First-principles data

Task: estimate the the study of adsorption in HSE06+D4 (starting from r2SCAN's structures) result for the (101) facet of Ga4Ti2Tb [I4/mmm].
Answer: N* adsorption energy ΔE_ads (hybrid DFT, HSE06+D4) -1.54 eV

Task: estimate the the study of adsorption in HSE06+D4 (starting from r2SCAN's structures) result for the (110) facet of Sn2CuSb3 [Cc].
Answer: N* adsorption energy ΔE_ads (hybrid DFT, HSE06+D4) 1.25 eV

Q: What does the study of adsorption in HSE06+D4 (starting from r2SCAN's structures) give for the (001) facet of Ga3ZnZr4 [Pmm2]?
A: The N* adsorption energy ΔE_ads (hybrid DFT, HSE06+D4) is -2.09 eV.

Q: What does the study of adsorption in HSE06+D4 (starting from r2SCAN's structures) give for the (01-13) facet of W4Nb5 [P-3m1]?
A: The N* adsorption energy ΔE_ads (hybrid DFT, HSE06+D4) is -3.24 eV, the O* adsorption energy ΔE_ads (hybrid DFT, HSE06+D4) is -2.53 eV and the HSE06-D4 adsorption energy of N relative to that of O is -0.709 eV.

Q: What does the study of adsorption in HSE06+D4 (starting from r2SCAN's structures) give for the (11-21) facet of Ga2NiZr6 [P-62m] (remark: on one of two sides that nearly tie)?
A: The N* adsorption energy ΔE_ads (hybrid DFT, HSE06+D4) is -3.33 eV.

Q: What does the study of adsorption in HSE06+D4 (starting from r2SCAN's structures) give for the (100) facet of CuNi2Ti [Pmmn] (slab: large)?
A: The N* adsorption energy ΔE_ads (hybrid DFT, HSE06+D4) is -1.22 eV, the O* adsorption energy ΔE_ads (hybrid DFT, HSE06+D4) is -1.21 eV and the HSE06-D4 adsorption energy of N relative to that of O is -0.006 eV.